Q: What does r²SCAN give for the (1 1 0) face of NiHf2N2 (space group I4/mmm)?
A: The E_ad (intact H2, r2SCAN) is -0.21 eV.

Task: estimate the r²SCAN result for the (103) surface of Y3P2S (space group Immm).
Answer: E_ad (intact H2, r2SCAN) -0.18 eV